First-principles data

DFT-HSE06 gives PuIn2TlI6 [#146] a computed direct gap E_g^dir of 2.04 eV.